Relaxed structures from a DFT study of the etch step (*O)2Si(OH)2 + H2O(g) + H2O(g) → (*O)Si(OH)3 + *OH + H2O(g) (H2O breaking the Si-O back bond, with a second H2O as the proton's relay; once the site has reacted with 1 H2O) on amorphous Si2N2O with 1.7 NH2, 3.4 OH and 3.4 NH per nm²

They can include metastable forms, forms that only their symmetry keeps from distorting, and reference structures, such as a clean host or a free molecule. Many lattices were held, and may come from another functional. Learned potentials proposed many of the starting structures, and made any amorphous part.

A slab (29 H, 37 N, 22 O and 35 Si atoms), relaxed in r2SCAN+rVV10 with the first 43 atoms held:
123
Lattice="10.922 0 0 0.0679 10.7905 0 0 0 27.5" pbc="T T F"
H 0.708 9.594 6
H 10.115 7.177 6.79
N 0.896 10.101 6.853
H 7.609 5.787 6.981
H 4.85 7.588 7.139
H 3.106 3.447 7.18
H 0.412 4.178 7.151
H 6.426 8.573 7.28
H 3.903 5.499 7.486
H 7.761 3.693 7.649
O 9.733 1.228 7.785
H 4.053 0.94 7.923
N 7.094 8.241 7.956
Si 10.594 10.637 7.956
N 2.712 3.195 8.079
Si 4.576 6.609 8.206
Si 7.427 6.565 8.23
Si 10.137 7.73 8.165
N 9.49 9.339 8.226
N 7.232 0.273 8.261
Si 1.631 9.395 8.302
H 3.095 9.39 8.338
N 7.762 3.069 8.437
Si 1.142 3.917 8.402
H 6.286 0.528 8.525
Si 8.35 1.501 8.583
N 0.922 7.84 8.628
Si 3.59 1.934 8.909
Si 7.85 9.495 8.861
N 6.018 6.035 9.082
N 8.939 6.819 9.06
N 0.775 10.541 9.269
N 3.588 7.161 9.469
O 0.424 2.97 9.571
N 1.164 5.246 9.554
Si 1.85 6.815 9.665
O 4.874 2.335 9.835
O 2.588 1.441 10.069
Si 8.107 3.356 10.133
N 8.503 1.684 10.305
N 9.365 4.446 10.44
Si 9.002 6.091 10.548
Si 0.161 4.258 10.594
Si 1.454 0.444 10.613
N 7.646 9.64 10.594
Si 6.158 5.457 10.725
N 6.686 3.827 10.945
Si 7.773 0.527 11.237
Si 3.832 7.16 11.187
Si 5.577 2.557 11.287
O 10.337 6.599 11.297
N 2.102 7.252 11.347
O 2.456 10.034 11.26
N 7.52 6.298 11.396
O 4.783 5.861 11.491
N 0.427 1.04 11.9
N 6.25 1.071 11.891
O 4.408 8.349 12.137
Si 1.809 8.783 12.057
N 0.141 9.112 12.069
N 0.4 4.012 12.346
Si 7.958 9.2 12.292
O 4.706 3.321 12.408
Si 10.43 7.648 12.547
N 8.795 10.694 12.504
Si 10.455 10.613 12.683
Si 0.85 2.404 12.896
Si 8.002 6.433 13.031
N 8.828 7.919 12.96
H 8.73 3.438 13.245
N 2.485 2.209 13.268
Si 5.907 0.199 13.376
O 8.498 2.495 13.39
N 6.628 9.355 13.385
Si 3.693 3.351 13.644
Si 3.998 8.986 13.64
Si 10.782 5.102 13.732
N 0.377 6.764 13.705
N 2.326 8.681 13.701
N 4.324 10.691 13.707
N 8.998 5.201 13.807
O 3.194 4.826 14.086
N 6.87 6.523 14.294
O 10.657 10.467 14.312
Si 3.218 1.083 14.39
O 0.119 2.123 14.355
O 6.586 1.096 14.577
Si 7.62 2.331 14.735
Si 6.448 8.168 14.691
Si 1.393 7.696 14.77
N 4.157 2.408 15.012
O 6.905 3.798 14.988
N 4.783 8.264 14.963
Si 7.711 5.221 15.074
N 0.644 4.589 15.168
Si 0.38 0.792 15.27
N 2.042 0.482 15.443
H 4.262 7.515 15.418
H 5.058 2.334 15.453
H 0.396 3.67 15.511
Si 2.283 5.044 15.456
H 10.761 9.07 15.544
N 2.384 6.71 15.773
O 0.528 8.493 15.902
O 7.41 8.518 15.976
O 8.422 2.074 16.137
H 2.337 10.498 16.055
H 7.439 9.443 16.241
H 3.313 3.365 16.352
O 10.64 0.854 16.729
H 9.738 1.243 16.674
O 2.918 4.204 16.702
N 8.021 5.568 16.704
H 2.202 6.935 16.748
H 7.766 2.132 16.895
H 8.334 6.511 16.911
H 8.519 4.886 17.261
H 4.596 4.725 17.513
H 6.101 5.203 17.501
O 6.467 2.265 17.853
H 6.054 3.172 17.943
O 5.442 4.681 17.993
H 6.436 1.866 18.727

A slab (29 H, 37 N, 22 O and 35 Si atoms), relaxed in r2SCAN+rVV10 with the first 43 atoms held:
123
Lattice="10.922 0 0 0.0679 10.7905 0 0 0 27.5" pbc="T T F"
H 0.708 9.594 6
H 10.115 7.177 6.79
N 0.896 10.101 6.853
H 7.609 5.787 6.981
H 4.85 7.588 7.139
H 3.106 3.447 7.18
H 0.412 4.178 7.151
H 6.426 8.573 7.28
H 3.903 5.499 7.486
H 7.761 3.693 7.649
O 9.733 1.228 7.785
H 4.053 0.94 7.923
N 7.094 8.241 7.956
Si 10.594 10.637 7.956
N 2.712 3.195 8.079
Si 4.576 6.609 8.206
Si 7.427 6.565 8.23
Si 10.137 7.73 8.165
N 9.49 9.339 8.226
N 7.232 0.273 8.261
Si 1.631 9.395 8.302
H 3.095 9.39 8.338
N 7.762 3.069 8.437
Si 1.142 3.917 8.402
H 6.286 0.528 8.525
Si 8.35 1.501 8.583
N 0.922 7.84 8.628
Si 3.59 1.934 8.909
Si 7.85 9.495 8.861
N 6.018 6.035 9.082
N 8.939 6.819 9.06
N 0.775 10.541 9.269
N 3.588 7.161 9.469
O 0.424 2.97 9.571
N 1.164 5.246 9.554
Si 1.85 6.815 9.665
O 4.874 2.335 9.835
O 2.588 1.441 10.069
Si 8.107 3.356 10.133
N 8.503 1.684 10.305
N 9.365 4.446 10.44
Si 9.002 6.091 10.548
Si 0.161 4.258 10.594
Si 1.457 0.443 10.608
N 7.645 9.646 10.61
Si 6.16 5.461 10.725
N 6.684 3.828 10.94
Si 7.744 0.523 11.211
Si 3.836 7.164 11.187
Si 5.574 2.566 11.297
O 10.336 6.606 11.289
N 2.106 7.249 11.346
O 2.453 10.031 11.258
N 7.517 6.311 11.382
O 4.783 5.863 11.49
N 0.424 1.038 11.886
N 6.262 1.089 11.937
O 4.412 8.358 12.134
Si 1.807 8.776 12.051
N 0.136 9.102 12.05
N 0.411 4.011 12.334
Si 7.942 9.226 12.333
O 4.709 3.334 12.422
Si 10.416 7.644 12.545
N 8.801 10.745 12.501
Si 10.478 10.598 12.66
Si 0.853 2.407 12.879
Si 7.983 6.44 13.022
N 8.818 7.936 12.955
N 2.489 2.194 13.229
Si 5.896 0.218 13.443
H 8.683 1.439 13.372
N 6.642 9.383 13.451
Si 3.666 3.355 13.632
Si 3.992 8.985 13.641
O 8.564 2.349 13.735
Si 10.744 5.089 13.702
N 0.374 6.757 13.688
N 2.316 8.684 13.695
N 4.306 10.692 13.717
N 8.999 5.245 13.776
O 3.136 4.821 14.067
O 0.159 2.128 14.346
N 6.852 6.499 14.279
O 10.64 10.477 14.293
Si 3.19 1.082 14.385
O 6.478 1.127 14.681
Si 6.44 8.138 14.738
Si 1.374 7.695 14.752
Si 7.554 2.312 14.978
N 4.1 2.428 15.024
N 4.764 8.245 14.954
O 6.937 3.827 15.116
Si 7.787 5.229 15.06
N 0.586 4.601 15.168
Si 0.357 0.799 15.265
N 2.017 0.477 15.443
H 5.015 2.341 15.429
Si 2.227 5.044 15.435
H 4.247 7.478 15.381
H 0.336 3.681 15.508
H 10.73 9.068 15.541
N 2.353 6.706 15.767
O 0.499 8.484 15.885
H 2.316 10.475 16.03
O 7.312 8.501 16.066
H 3.275 3.37 16.323
O 8.214 1.997 16.437
H 7.817 7.747 16.418
H 9.462 5.823 16.548
N 8.458 5.68 16.563
O 10.593 0.878 16.708
H 9.663 1.197 16.725
O 2.879 4.21 16.685
H 2.145 6.931 16.737
H 4.431 5.043 17.107
H 7.825 2.519 17.178
O 5.34 5.375 17.279
H 8.194 5.168 17.397
H 5.242 6.238 17.694
H 6.338 4.181 17.981
O 7.043 3.567 18.302
H 6.738 3.225 19.147

A slab (25 H, 37 N, 20 O and 35 Si atoms), relaxed in r2SCAN+rVV10 with the first 43 atoms held:
117
Lattice="10.922 0 0 0.0679 10.7905 0 0 0 27.5" pbc="T T F"
H 0.708 9.594 6
H 10.115 7.177 6.79
N 0.896 10.101 6.853
H 7.609 5.787 6.981
H 4.85 7.588 7.139
H 3.106 3.447 7.18
H 0.412 4.178 7.151
H 6.426 8.573 7.28
H 3.903 5.499 7.486
H 7.761 3.693 7.649
O 9.733 1.228 7.785
H 4.053 0.94 7.923
N 7.094 8.241 7.956
Si 10.594 10.637 7.956
N 2.712 3.195 8.079
Si 4.576 6.609 8.206
Si 7.427 6.565 8.23
Si 10.137 7.73 8.165
N 9.49 9.339 8.226
N 7.232 0.273 8.261
Si 1.631 9.395 8.302
H 3.095 9.39 8.338
N 7.762 3.069 8.437
Si 1.142 3.917 8.402
H 6.286 0.528 8.525
Si 8.35 1.501 8.583
N 0.922 7.84 8.628
Si 3.59 1.934 8.909
Si 7.85 9.495 8.861
N 6.018 6.035 9.082
N 8.939 6.819 9.06
N 0.775 10.541 9.269
N 3.588 7.161 9.469
O 0.424 2.97 9.571
N 1.164 5.246 9.554
Si 1.85 6.815 9.665
O 4.874 2.335 9.835
O 2.588 1.441 10.069
Si 8.107 3.356 10.133
N 8.503 1.684 10.305
N 9.365 4.446 10.44
Si 9.002 6.091 10.548
Si 0.161 4.258 10.594
Si 1.452 0.444 10.615
N 7.661 9.635 10.6
Si 6.155 5.454 10.723
N 6.686 3.825 10.942
Si 7.777 0.522 11.235
Si 3.831 7.161 11.185
Si 5.579 2.552 11.289
O 10.337 6.615 11.29
N 2.101 7.26 11.345
O 2.452 10.035 11.263
N 7.517 6.294 11.398
O 4.778 5.856 11.488
N 0.427 1.039 11.91
N 6.245 1.053 11.871
O 4.42 8.349 12.125
Si 1.811 8.786 12.069
N 0.143 9.124 12.119
N 0.425 4.015 12.331
Si 7.963 9.199 12.305
O 4.732 3.322 12.43
N 8.792 10.701 12.516
Si 10.429 7.648 12.554
Si 10.451 10.628 12.719
Si 0.868 2.409 12.883
Si 8 6.418 13.032
N 8.827 7.909 12.966
N 2.502 2.208 13.245
H 8.702 3.479 13.266
Si 5.901 0.189 13.361
O 8.451 2.536 13.387
N 6.642 9.35 13.409
Si 4.015 8.967 13.637
Si 3.696 3.356 13.651
Si 10.819 5.101 13.704
N 0.397 6.76 13.69
N 2.343 8.672 13.703
N 4.326 10.674 13.696
N 9.04 5.196 13.767
O 3.193 4.824 14.104
O 0.131 2.157 14.343
N 6.923 6.484 14.342
Si 3.232 1.079 14.368
O 10.618 10.525 14.368
O 6.516 1.157 14.536
Si 6.471 8.151 14.72
Si 7.64 2.295 14.762
Si 1.403 7.689 14.766
N 4.798 8.218 14.941
N 4.152 2.407 15.011
Si 7.885 5.242 15.123
N 0.639 4.607 15.162
Si 0.406 0.85 15.285
O 7.14 3.786 15.257
N 2.053 0.468 15.401
H 5.057 2.332 15.437
H 4.27 7.479 15.402
H 0.391 3.695 15.518
Si 2.282 5.038 15.481
H 10.798 9.127 15.456
N 2.377 6.71 15.78
O 0.491 8.491 15.859
O 7.38 8.632 15.992
H 2.344 10.495 16.027
O 8.399 1.662 16.076
H 8.144 0.734 16.174
H 3.302 3.384 16.445
H 7.736 7.908 16.528
N 8.502 5.722 16.633
H 9.421 6.153 16.631
O 2.841 4.196 16.743
O 10.804 1.007 16.797
H 9.908 1.381 16.842
H 2.242 6.951 16.758
H 8.425 5.081 17.411

A slab (27 H, 37 N, 21 O and 35 Si atoms), relaxed in r2SCAN+rVV10 with the first 43 atoms held:
120
Lattice="10.922 0 0 0.0679 10.7905 0 0 0 27.5" pbc="T T F"
H 0.708 9.594 6
H 10.115 7.177 6.79
N 0.896 10.101 6.853
H 7.609 5.787 6.981
H 4.85 7.588 7.139
H 3.106 3.447 7.18
H 0.412 4.178 7.151
H 6.426 8.573 7.28
H 3.903 5.499 7.486
H 7.761 3.693 7.649
O 9.733 1.228 7.785
H 4.053 0.94 7.923
N 7.094 8.241 7.956
Si 10.594 10.637 7.956
N 2.712 3.195 8.079
Si 4.576 6.609 8.206
Si 7.427 6.565 8.23
Si 10.137 7.73 8.165
N 9.49 9.339 8.226
N 7.232 0.273 8.261
Si 1.631 9.395 8.302
H 3.095 9.39 8.338
N 7.762 3.069 8.437
Si 1.142 3.917 8.402
H 6.286 0.528 8.525
Si 8.35 1.501 8.583
N 0.922 7.84 8.628
Si 3.59 1.934 8.909
Si 7.85 9.495 8.861
N 6.018 6.035 9.082
N 8.939 6.819 9.06
N 0.775 10.541 9.269
N 3.588 7.161 9.469
O 0.424 2.97 9.571
N 1.164 5.246 9.554
Si 1.85 6.815 9.665
O 4.874 2.335 9.835
O 2.588 1.441 10.069
Si 8.107 3.356 10.133
N 8.503 1.684 10.305
N 9.365 4.446 10.44
Si 9.002 6.091 10.548
Si 0.161 4.258 10.594
Si 1.453 0.443 10.61
N 7.644 9.668 10.61
Si 6.156 5.457 10.722
N 6.685 3.825 10.953
Si 3.831 7.17 11.191
Si 7.769 0.545 11.267
Si 5.562 2.569 11.298
O 10.338 6.607 11.287
N 2.103 7.26 11.347
O 2.45 10.037 11.271
N 7.518 6.3 11.377
O 4.792 5.883 11.493
N 0.412 1.039 11.878
N 6.283 1.131 12.008
Si 1.802 8.784 12.068
N 0.133 9.11 12.079
O 4.397 8.352 12.163
O 4.592 3.367 12.301
N 0.411 4.022 12.32
Si 7.959 9.21 12.31
Si 10.423 7.64 12.55
N 8.794 10.724 12.541
Si 10.461 10.614 12.689
Si 0.807 2.413 12.866
Si 7.994 6.402 13.009
N 8.819 7.909 12.953
N 2.426 2.224 13.29
N 6.623 9.329 13.397
Si 5.917 0.186 13.464
Si 3.635 3.388 13.577
Si 10.771 5.083 13.703
N 0.384 6.749 13.689
N 2.312 8.689 13.718
Si 3.98 8.999 13.656
N 4.3 10.702 13.73
N 9.012 5.203 13.779
O 3.131 4.85 14.044
O 10.879 2.152 14.26
N 6.869 6.474 14.268
O 10.707 10.474 14.318
Si 3.217 1.134 14.405
Si 6.457 8.104 14.665
O 6.597 0.888 14.783
Si 1.38 7.68 14.772
N 4.24 2.461 14.899
N 4.792 8.289 14.996
H 5.227 2.447 15.104
Si 7.89 5.31 15.13
N 0.612 4.59 15.158
Si 0.306 0.89 15.253
Si 2.259 5.026 15.449
H 4.271 7.525 15.434
N 1.992 0.68 15.497
O 6.954 4.056 15.467
H 10.827 9.142 15.463
H 0.339 3.701 15.55
N 2.367 6.696 15.774
O 0.463 8.461 15.876
O 7.386 8.443 15.984
H 7.048 3.405 16.189
H 2.228 0.108 16.301
H 3.4 3.399 16.302
H 7.886 7.648 16.314
Si 6.584 0.634 16.395
H 5.088 9.791 16.363
N 8.633 6.003 16.522
H 9.629 6.192 16.453
H 8.089 9.849 16.586
O 10.518 0.984 16.683
O 2.867 4.145 16.663
H 9.586 0.685 16.778
H 2.234 6.929 16.753
O 5.324 10.609 16.844
O 8.01 0.006 16.858
O 6.523 2.084 17.167
H 8.427 5.609 17.431
H 5.679 2.293 17.579

A slab (27 H, 37 N, 21 O and 35 Si atoms), relaxed in r2SCAN+rVV10 with the first 43 atoms held:
120
Lattice="10.922 0 0 0.0679 10.7905 0 0 0 27.5" pbc="T T F"
H 0.708 9.594 6
H 10.115 7.177 6.79
N 0.896 10.101 6.853
H 7.609 5.787 6.981
H 4.85 7.588 7.139
H 3.106 3.447 7.18
H 0.412 4.178 7.151
H 6.426 8.573 7.28
H 3.903 5.499 7.486
H 7.761 3.693 7.649
O 9.733 1.228 7.785
H 4.053 0.94 7.923
N 7.094 8.241 7.956
Si 10.594 10.637 7.956
N 2.712 3.195 8.079
Si 4.576 6.609 8.206
Si 7.427 6.565 8.23
Si 10.137 7.73 8.165
N 9.49 9.339 8.226
N 7.232 0.273 8.261
Si 1.631 9.395 8.302
H 3.095 9.39 8.338
N 7.762 3.069 8.437
Si 1.142 3.917 8.402
H 6.286 0.528 8.525
Si 8.35 1.501 8.583
N 0.922 7.84 8.628
Si 3.59 1.934 8.909
Si 7.85 9.495 8.861
N 6.018 6.035 9.082
N 8.939 6.819 9.06
N 0.775 10.541 9.269
N 3.588 7.161 9.469
O 0.424 2.97 9.571
N 1.164 5.246 9.554
Si 1.85 6.815 9.665
O 4.874 2.335 9.835
O 2.588 1.441 10.069
Si 8.107 3.356 10.133
N 8.503 1.684 10.305
N 9.365 4.446 10.44
Si 9.002 6.091 10.548
Si 0.161 4.258 10.594
Si 1.454 0.444 10.609
N 7.674 9.652 10.607
Si 6.16 5.459 10.732
N 6.686 3.822 10.952
Si 7.766 0.527 11.24
Si 3.832 7.173 11.186
Si 5.569 2.557 11.287
O 10.346 6.605 11.279
N 2.102 7.264 11.344
O 2.455 10.044 11.268
N 7.523 6.286 11.416
O 4.791 5.881 11.499
N 0.419 1.039 11.883
N 6.259 1.089 11.931
O 4.392 8.376 12.125
Si 1.813 8.79 12.066
N 0.141 9.115 12.082
O 4.629 3.332 12.334
N 0.428 4.021 12.315
Si 7.962 9.202 12.316
Si 10.438 7.636 12.544
N 8.783 10.742 12.548
Si 10.46 10.614 12.689
Si 0.82 2.415 12.867
N 8.839 7.912 12.949
Si 8.009 6.4 13.06
N 2.435 2.219 13.312
Si 5.901 0.169 13.406
N 6.615 9.326 13.373
Si 3.676 3.352 13.612
Si 10.819 5.083 13.706
N 0.418 6.749 13.679
N 2.326 8.696 13.713
Si 4.004 8.972 13.651
N 9.068 5.222 13.821
N 4.314 10.687 13.758
O 3.214 4.831 14.073
O 10.87 2.154 14.252
O 10.67 10.482 14.326
Si 3.203 1.103 14.415
H 7.606 1.09 14.359
N 7.001 6.551 14.418
O 6.679 0.981 14.629
Si 6.479 8.19 14.746
Si 1.406 7.679 14.761
N 4.234 2.404 14.938
N 4.797 8.209 14.932
N 0.694 4.561 15.135
H 5.191 2.296 15.244
Si 0.29 0.897 15.25
Si 8.147 5.537 15.292
H 4.283 7.471 15.407
H 10.833 9.141 15.447
N 1.968 0.629 15.488
Si 2.32 5.028 15.458
H 0.384 3.704 15.566
N 2.385 6.698 15.774
O 7.444 4.222 15.925
O 0.469 8.456 15.858
O 7.313 8.745 16.028
H 2.243 10.754 16.225
H 3.381 3.357 16.339
H 9.768 6.932 16.32
H 7.316 1.18 16.434
N 8.938 6.387 16.543
H 7.877 8.071 16.456
O 10.52 1.026 16.688
O 2.965 4.182 16.689
H 9.567 1.23 16.784
H 2.263 6.942 16.751
O 7.89 1.757 16.969
Si 7.325 3.268 17.229
H 9.068 5.889 17.417
H 5.14 3.822 17.533
O 5.771 3.103 17.655
O 8.288 3.959 18.347
H 8.448 3.477 19.161

A slab (27 H, 37 N, 21 O and 35 Si atoms), relaxed in r2SCAN+rVV10 with the first 43 atoms held:
120
Lattice="10.922 0 0 0.0679 10.7905 0 0 0 27.5" pbc="T T F"
H 0.708 9.594 6
H 10.115 7.177 6.79
N 0.896 10.101 6.853
H 7.609 5.787 6.981
H 4.85 7.588 7.139
H 3.106 3.447 7.18
H 0.412 4.178 7.151
H 6.426 8.573 7.28
H 3.903 5.499 7.486
H 7.761 3.693 7.649
O 9.733 1.228 7.785
H 4.053 0.94 7.923
N 7.094 8.241 7.956
Si 10.594 10.637 7.956
N 2.712 3.195 8.079
Si 4.576 6.609 8.206
Si 7.427 6.565 8.23
Si 10.137 7.73 8.165
N 9.49 9.339 8.226
N 7.232 0.273 8.261
Si 1.631 9.395 8.302
H 3.095 9.39 8.338
N 7.762 3.069 8.437
Si 1.142 3.917 8.402
H 6.286 0.528 8.525
Si 8.35 1.501 8.583
N 0.922 7.84 8.628
Si 3.59 1.934 8.909
Si 7.85 9.495 8.861
N 6.018 6.035 9.082
N 8.939 6.819 9.06
N 0.775 10.541 9.269
N 3.588 7.161 9.469
O 0.424 2.97 9.571
N 1.164 5.246 9.554
Si 1.85 6.815 9.665
O 4.874 2.335 9.835
O 2.588 1.441 10.069
Si 8.107 3.356 10.133
N 8.503 1.684 10.305
N 9.365 4.446 10.44
Si 9.002 6.091 10.548
Si 0.161 4.258 10.594
Si 1.455 0.442 10.609
N 7.678 9.65 10.607
Si 6.159 5.458 10.731
N 6.685 3.821 10.952
Si 7.765 0.525 11.237
Si 3.831 7.173 11.186
Si 5.566 2.557 11.29
O 10.346 6.609 11.276
N 2.102 7.265 11.344
O 2.456 10.043 11.268
N 7.521 6.287 11.414
O 4.79 5.881 11.499
N 0.429 1.041 11.891
N 6.252 1.079 11.922
O 4.389 8.376 12.126
Si 1.814 8.791 12.069
N 0.14 9.12 12.088
O 4.636 3.331 12.349
N 0.439 4.02 12.311
Si 7.963 9.198 12.315
Si 10.437 7.638 12.543
N 8.782 10.743 12.549
Si 10.46 10.619 12.691
Si 0.84 2.418 12.871
N 8.837 7.909 12.949
Si 8.01 6.394 13.057
N 2.45 2.223 13.336
Si 5.899 0.155 13.395
N 6.614 9.313 13.37
Si 3.696 3.351 13.64
Si 10.82 5.088 13.691
N 0.418 6.752 13.674
N 2.325 8.698 13.716
Si 4.003 8.963 13.657
N 9.073 5.216 13.796
N 4.319 10.679 13.772
O 3.227 4.822 14.114
H 7.64 1.039 14.284
O 10.887 2.157 14.256
O 10.664 10.492 14.333
Si 3.221 1.105 14.435
N 7.01 6.531 14.425
O 6.717 0.975 14.59
Si 6.48 8.171 14.746
Si 1.401 7.679 14.763
N 4.798 8.188 14.929
N 4.271 2.395 14.954
N 0.672 4.57 15.126
H 5.244 2.284 15.204
Si 0.305 0.899 15.251
Si 8.177 5.525 15.287
H 4.287 7.446 15.402
H 10.831 9.152 15.422
N 1.978 0.626 15.501
H 0.388 3.682 15.511
Si 2.296 5.021 15.477
N 2.367 6.696 15.777
O 0.458 8.468 15.847
O 7.564 4.172 15.939
O 7.317 8.74 16.019
H 7.278 1.259 16.233
H 9.745 7.013 16.249
H 2.243 10.726 16.218
H 3.441 3.446 16.478
N 8.97 6.408 16.518
H 7.857 8.065 16.476
H 9.528 1.088 16.722
O 10.51 1.052 16.684
O 2.84 4.17 16.739
H 2.272 6.945 16.756
O 7.892 1.665 16.877
Si 7.745 3.245 17.262
H 9.239 5.88 17.342
H 9.874 3.06 17.928
O 6.429 3.572 18.15
O 9.107 3.627 18.07
H 6.331 3.124 18.992

A slab (27 H, 37 N, 21 O and 35 Si atoms), relaxed in r2SCAN+rVV10 with the first 43 atoms held:
120
Lattice="10.922 0 0 0.0679 10.7905 0 0 0 27.5" pbc="T T F"
H 0.708 9.594 6
H 10.115 7.177 6.79
N 0.896 10.101 6.853
H 7.609 5.787 6.981
H 4.85 7.588 7.139
H 3.106 3.447 7.18
H 0.412 4.178 7.151
H 6.426 8.573 7.28
H 3.903 5.499 7.486
H 7.761 3.693 7.649
O 9.733 1.228 7.785
H 4.053 0.94 7.923
N 7.094 8.241 7.956
Si 10.594 10.637 7.956
N 2.712 3.195 8.079
Si 4.576 6.609 8.206
Si 7.427 6.565 8.23
Si 10.137 7.73 8.165
N 9.49 9.339 8.226
N 7.232 0.273 8.261
Si 1.631 9.395 8.302
H 3.095 9.39 8.338
N 7.762 3.069 8.437
Si 1.142 3.917 8.402
H 6.286 0.528 8.525
Si 8.35 1.501 8.583
N 0.922 7.84 8.628
Si 3.59 1.934 8.909
Si 7.85 9.495 8.861
N 6.018 6.035 9.082
N 8.939 6.819 9.06
N 0.775 10.541 9.269
N 3.588 7.161 9.469
O 0.424 2.97 9.571
N 1.164 5.246 9.554
Si 1.85 6.815 9.665
O 4.874 2.335 9.835
O 2.588 1.441 10.069
Si 8.107 3.356 10.133
N 8.503 1.684 10.305
N 9.365 4.446 10.44
Si 9.002 6.091 10.548
Si 0.161 4.258 10.594
Si 1.455 0.443 10.609
N 7.679 9.65 10.607
Si 6.159 5.458 10.732
N 6.685 3.821 10.952
Si 7.765 0.525 11.237
Si 3.831 7.173 11.186
Si 5.566 2.557 11.29
O 10.346 6.609 11.276
N 2.102 7.265 11.344
O 2.456 10.043 11.268
N 7.521 6.287 11.414
O 4.79 5.881 11.499
N 0.429 1.041 11.891
N 6.252 1.079 11.921
O 4.388 8.376 12.127
Si 1.813 8.791 12.069
N 0.14 9.12 12.087
O 4.635 3.332 12.348
N 0.439 4.02 12.311
Si 7.963 9.198 12.315
Si 10.437 7.638 12.543
N 8.782 10.744 12.55
Si 10.461 10.619 12.691
Si 0.84 2.418 12.871
N 8.837 7.909 12.95
Si 8.009 6.394 13.057
N 2.451 2.222 13.336
Si 5.899 0.155 13.395
N 6.614 9.313 13.369
Si 3.696 3.351 13.64
Si 10.819 5.088 13.692
N 0.418 6.752 13.674
N 2.324 8.698 13.716
Si 4.003 8.964 13.657
N 9.073 5.217 13.797
N 4.319 10.679 13.773
O 3.227 4.822 14.114
H 7.643 1.032 14.281
O 10.887 2.157 14.256
O 10.666 10.493 14.333
Si 3.222 1.106 14.436
N 7.009 6.532 14.424
O 6.721 0.973 14.59
Si 6.48 8.172 14.746
Si 1.401 7.679 14.763
N 4.798 8.189 14.929
N 4.273 2.395 14.953
N 0.672 4.57 15.127
H 5.245 2.286 15.204
Si 0.306 0.899 15.252
Si 8.174 5.525 15.287
H 4.286 7.446 15.401
H 10.832 9.154 15.421
N 1.979 0.628 15.502
H 0.391 3.68 15.509
Si 2.297 5.021 15.476
N 2.367 6.696 15.776
O 0.456 8.468 15.846
O 7.558 4.174 15.938
O 7.317 8.739 16.019
H 7.284 1.257 16.227
H 2.245 10.734 16.225
H 9.745 7.009 16.253
H 3.446 3.45 16.478
N 8.967 6.407 16.519
H 7.858 8.064 16.473
O 10.512 1.05 16.685
H 9.53 1.093 16.724
O 2.841 4.17 16.738
H 2.273 6.945 16.756
O 7.894 1.667 16.875
Si 7.722 3.244 17.261
H 9.226 5.882 17.347
H 9.84 3.082 17.97
O 6.385 3.552 18.122
O 9.063 3.639 18.097
H 6.267 3.09 18.954

A slab (27 H, 37 N, 21 O and 35 Si atoms), relaxed in r2SCAN+rVV10 with the first 43 atoms held:
120
Lattice="10.922 0 0 0.0679 10.7905 0 0 0 27.5" pbc="T T F"
H 0.708 9.594 6
H 10.115 7.177 6.79
N 0.896 10.101 6.853
H 7.609 5.787 6.981
H 4.85 7.588 7.139
H 3.106 3.447 7.18
H 0.412 4.178 7.151
H 6.426 8.573 7.28
H 3.903 5.499 7.486
H 7.761 3.693 7.649
O 9.733 1.228 7.785
H 4.053 0.94 7.923
N 7.094 8.241 7.956
Si 10.594 10.637 7.956
N 2.712 3.195 8.079
Si 4.576 6.609 8.206
Si 7.427 6.565 8.23
Si 10.137 7.73 8.165
N 9.49 9.339 8.226
N 7.232 0.273 8.261
Si 1.631 9.395 8.302
H 3.095 9.39 8.338
N 7.762 3.069 8.437
Si 1.142 3.917 8.402
H 6.286 0.528 8.525
Si 8.35 1.501 8.583
N 0.922 7.84 8.628
Si 3.59 1.934 8.909
Si 7.85 9.495 8.861
N 6.018 6.035 9.082
N 8.939 6.819 9.06
N 0.775 10.541 9.269
N 3.588 7.161 9.469
O 0.424 2.97 9.571
N 1.164 5.246 9.554
Si 1.85 6.815 9.665
O 4.874 2.335 9.835
O 2.588 1.441 10.069
Si 8.107 3.356 10.133
N 8.503 1.684 10.305
N 9.365 4.446 10.44
Si 9.002 6.091 10.548
Si 0.161 4.258 10.594
Si 1.456 0.441 10.609
N 7.649 9.667 10.598
Si 6.16 5.459 10.729
N 6.686 3.825 10.948
Si 3.829 7.164 11.182
Si 7.778 0.54 11.262
Si 5.568 2.569 11.292
O 10.349 6.598 11.279
N 2.1 7.252 11.344
O 2.457 10.033 11.253
N 7.523 6.282 11.418
O 4.792 5.879 11.498
N 0.429 1.037 11.888
N 6.291 1.137 11.999
O 4.386 8.369 12.112
Si 1.814 8.784 12.055
N 0.146 9.11 12.072
O 4.619 3.358 12.319
N 0.418 4.02 12.321
Si 7.967 9.197 12.289
Si 10.444 7.634 12.539
N 8.803 10.714 12.528
Si 10.469 10.608 12.689
Si 0.828 2.415 12.871
N 8.843 7.911 12.934
Si 8.012 6.404 13.059
N 2.447 2.228 13.309
N 6.601 9.313 13.321
Si 5.91 0.159 13.416
Si 3.688 3.356 13.613
Si 3.993 8.978 13.626
Si 10.814 5.084 13.715
N 0.416 6.747 13.681
N 2.322 8.691 13.702
N 4.3 10.684 13.695
N 9.062 5.241 13.857
O 3.223 4.829 14.087
O 10.895 2.151 14.264
O 10.691 10.476 14.324
Si 3.218 1.096 14.391
N 7.006 6.594 14.415
Si 6.457 8.207 14.696
O 6.658 0.748 14.785
Si 1.413 7.676 14.755
N 4.267 2.386 14.912
N 4.785 8.227 14.917
N 0.69 4.564 15.143
Si 0.319 0.887 15.25
H 5.194 2.279 15.294
Si 8.168 5.647 15.327
H 7.018 10.768 15.314
H 4.276 7.484 15.391
H 10.867 9.161 15.433
N 1.998 0.614 15.473
Si 2.319 5.024 15.464
H 0.391 3.693 15.554
N 2.388 6.696 15.773
H 7.615 1.607 15.89
O 0.482 8.463 15.852
O 7.28 8.881 15.945
O 7.396 4.441 16.065
H 2.279 10.728 16.198
H 9.833 7.068 16.274
H 3.38 3.355 16.359
H 7.916 8.283 16.388
N 8.983 6.562 16.517
O 10.561 0.999 16.695
O 8.061 1.948 16.699
O 2.951 4.172 16.698
H 2.265 6.947 16.749
H 9.627 1.3 16.75
Si 7.411 3.336 17.242
H 9.09 6.123 17.424
O 5.884 3.018 17.688
H 5.233 3.727 17.698
O 8.358 3.936 18.421
H 8.589 3.373 19.163
